DFT results

crystal; space group; system; functional; remark; result
KZnSb; P-6m2; (11-20) surface, 6.7 Å film; LDA; -; ionization energy 3.9 eV
BaSr3Ni2O8; Amm2; -; PBEsol; -; mean separation ⟨d⟩ between strontium and its 9 closest neighbors 2.628 Å
SrMnTeO6; P312; neutral H at an interstitial site, 27-atom supercell; DD-r²SCANH; doubtful; calculated largest spacing between adjacent energy levels near the Fermi level 2.009 eV
(100) CsNa2CuS2 surface; I4/mmm; d_slab = 4.9 Å; HSE12; -; E_vac − E_CBM 1.4 eV
CoPtZn2; P4/mmm; neutral Co vacancy defect, 32-atom cell, μi = μi(pure element); r2SCAN; -; E_form 0.7 eV
MgCdZn2S4; I-42m; Cu substituting for Zn, 1 in 8; PBEsol; doubtful; "total spin moment per cell 0.407 Bohr magnetons; largest on-site spin moment 0.148 Bohr magnetons"
(110) BaYAgSe3 surface; Cmcm; d_slab = 4.0 Å; HSE06; -; ionization energy 5.1 eV
SnGe2SiSe8; P2; -; PBEsol; -; electron effective mass m* 0.51 m_e
WC-type tungsten mononitride; -; Mg replacing W, on 1 of 18 sublattice sites; SCAN; -; density of electronic states g(E) within roughly 0.4 eV on either side of the Fermi level 0.448 states/eV per atom
In6N3PAs2; P3m1; Mg substituting for In (site 1 of 6), 1 in 18; r2SCAN; -; "a 3.837 Å; unit-cell parameter c 19.61 Å; mean dopant-site bond length (CN = 4) 2.332 Å; volumetric strain based on volume per atom -1.265 %"
(001) LaRuIn4 surface; Pmma; d_slab = 7.4 Å; PBEsol; -; density of electronic states g(E) within roughly 0.2 eV on either side of the Fermi level 0.773 states/eV per atom
(010) Ga2Si2O7 surface; P21/c; d_slab = 4.7 Å; BEEF-vdW; -; E_vac − E_CBM 5.2 eV